Crystal & Case & Functional & Remark & Result \\
\hline
t-phase HfO$_{2}$ (space group P42/nmc) with 6.25 cation% Ce & coherent with the (001) plane of the polar phase at -3% biaxial strain, in its own most stable orientation, one SQS supercell (Hf$_{30}$Ce$_{2}$O$_{64}$) & DFT (LDA) & not checked against measurements & average ion-clamped dielectric constant ε$_{∞}$ 5.41 \\
uncharged aqueous species [Ti(SO$_{4}$)$_{2}$(H$_{2}$O)$_{4}$] & pentagonal bipyramidal, singlet, ligand bound by 3 sulfuryl O; ligand, in any protonation state: sulfate & ωB97M-V/SMD//B3LYP-D4 with no outer waters & - & Ti partial atomic charge (IAO) 1.52 e; mean intrinsic atomic orbital (IAO) charge per SO$_{4}$ ligand -1.20 e; average H2O ligand charge (IAO) 0.22 e; most positive H atomic charge (IAO) 0.454 e \\